First-principles data

TaFe2Ru9Ga6 (space group P-31m) by r²SCAN → net magnetic moment 0.00 μB per atom
Ag2GeO3 (space group P42/n, no. 86) by r2SCAN+rVV10 → net magnetic moment 0.00 μB per atom
LiIrIn2 (space group Fm-3m, no. 225) by r2SCAN+rVV10 → net magnetic moment 0.00 μB per atom
ordered Mg5.5Zn0.5NO10H7F4 (space group P1, no. 1) by r2SCAN+rVV10 → net magnetic moment 0.00 μB per atom
BaTc3N6 (space group P-62m, no. 189) by r²SCAN → net magnetic moment 0.00 μB per atom
Co2Al5 (space group P63/mmc, no. 194) by r²SCAN → net magnetic moment 0.00 μB per atom
HfMn3Co4 (space group P4/mmm, no. 123) by r²SCAN → net magnetic moment 1.68 μB per atom
Li2In2AlGe2As (space group Cmc21, no. 36) by r²SCAN → net magnetic moment 0.00 μB per atom